{"compound": "MgAu5Ga", "space_group": "P4/mmm, No. 123", "method": "r2SCAN", "remark": "metallic, and in good metals electrons carry most of the heat", "Pugh's ratio B/G": 5.04, "longitudinal sound velocity v_L [km s⁻¹]": 3.27, "shear sound velocity [km s⁻¹]": 1.29, "average elastic wave velocity v_m [km s⁻¹]": 1.47, "θ_D [K]": 167, "glass limit of κ_lat [W/(m K)]": 0.48}